Crystal  Space group  Theory  Result
AcTcPO  P4/nmm  DFT-r2SCAN  mean Bader charge on actinium atoms 2.13 e; mean Bader charge on technetium atoms 0.19 e; mean Bader charge on phosphorus atoms -0.88 e; mean Bader charge on oxygen atoms -1.44 e
Ag3Ga8Al2  C2/m  DFT-r2SCAN  unscreened Drude plasma energy 5.80 eV; minimum unscreened ħω_p over polarizations 5.16 eV; energy of the lowest plasmon mode 13.44 eV; −ε′/ε″ (633 nm) 0.85; fraction of incident sunlight absorbed by an opaque specimen 22 %; visible transmittance T_vis at a film thickness of 10 nm 11 %
KAlP2O7  P21/c  DFT-r2SCAN  mean Bader charge on potassium atoms 0.89 e; mean Bader charge on aluminum atoms 2.63 e; mean Bader charge on phosphorus atoms 3.90 e; mean Bader charge on oxygen atoms -1.62 e
C15H19IN2O2S  P-1  r2SCAN+rVV10  computed direct band gap 2.60 eV; computed band gap including spin-orbit coupling 2.41 eV